Simulation summary

HfCrSi (space group No. 62) was studied in Meep, on r²SCAN, where its WGP extinction ratio at 193 nm equals 26.6 dB and its wire-grid polarizer transmittance at 193 nm equals 28 %.